First-principles data

[TASK] arsenic vacancy with an added fluorine atom near the interface of Al2O3 deposited on cation-terminated In0.5Ga0.5As(001), depth 2.0 Å in In0.5Ga0.5As from interface 1, upper cation-terminated In0.5Ga0.5As(001)/Al2O3 interface (remark: one site in one model; a metastable level in HSE06; its depth differs with its charge; the same calculation in HSE06 missed its lab check): defect transition level (+2/+1) above EV of In0.5Ga0.5As = 0.30 eV